First-principles data

1. VNi₁₅Al₄ [P4/mmm]: DFT-r2SCAN crystal density 7.90 g/cc, decomposition energy (negative if stable) 0 meV/atom, cohesive energy Ec 4.84 eV per atom, DOS at EF 0.49 per eV per atom
2. Fe₃Co [P6̄m2]: DFT-r2SCAN crystal density 7.98 g/cc, decomposition energy (negative if stable) 284 meV/atom, cohesive energy Ec 4.53 eV per atom, DOS at EF 0.95 per eV per atom
3. LiGdCl₄ [I4₁/a]: r2SCAN+rVV10 crystal density 3.75 g/cc, decomposition energy (negative if stable) 10 meV/atom, cohesive energy Ec 4.35 eV per atom
4. La₂InO₂ [I4/mmm]: DFT-r2SCAN crystal density 5.93 g/cc, decomposition energy (negative if stable) 20 meV/atom, cohesive energy Ec 5.85 eV per atom